a-Al2O3/a-SiO2 stack, added F atom (bonded to 1 Si at 1.70 Å and 1 Al at 1.82 Å with an angle of 112°; 0.6 Å into the amorphous Al2O3 from the interface) at an O vacancy with added 2 F (charge 0; 0.2 Å into the amorphous Al2O3 from the interface) in a stack; DFT-HSE06 (remark: one small model of the interface); ground-state IAO charge of F: -0.45 e